r²SCAN+rVV10 predicts that Cu3WSe5 (space group No. 5) has an average volume per atom of 22.8 A^3/atom.

r²SCAN gives Ba2GaSe3 (space group No. 12) an average volume per atom of 35.0 A^3/atom.

r²SCAN+rVV10 predicts that TiCu3P2 (space group P4/nmm) has an average volume per atom of 13.2 A^3/atom.

r²SCAN+rVV10 gives Y2NiSnSe6 (space group P21/c) an average volume per atom of 22.5 A^3/atom.

HSE predicts that La3MnPO3Te (space group No. 129) has an average volume per atom of 20.6 A^3/atom.

r²SCAN+rVV10 predicts that Cu4SnO4 (space group P1) has an average volume per atom of 12.5 A^3/atom.

r²SCAN+U gives CuNi2O4 (space group No. 15) an average volume per atom of 10.1 A^3/atom.

r²SCAN gives Y2CuHfO6 (space group No. 14) an average volume per atom of 12.1 A^3/atom.

r²SCAN+rVV10 predicts that Li2BeGeO4 (space group No. 7) has an average volume per atom of 9.2 A^3/atom.

r²SCAN+U gives NiFe2O4 (space group Pmma) an average volume per atom of 10.6 A^3/atom.

r²SCAN+U predicts that BaFe2TiO6 (space group P3m1) has an average volume per atom of 11.9 A^3/atom.

r²SCAN predicts that FeIrPt2 (space group I4/mmm) has an average volume per atom of 14.5 A^3/atom.

r²SCAN+U+rVV10 predicts that NiSbO(PO4) (space group No. 2) has an average volume per atom of 11.8 A^3/atom.

r²SCAN+rVV10 predicts that GeWO5 (space group No. 2) has an average volume per atom of 10.6 A^3/atom.

r²SCAN+rVV10 predicts that Pb2Sb (space group No. 164) (ISPIN = 1) has an average volume per atom of 32.1 A^3/atom.

r²SCAN+rVV10 predicts that Mg5CrAs4 (space group No. 164) has an average volume per atom of 20.2 A^3/atom.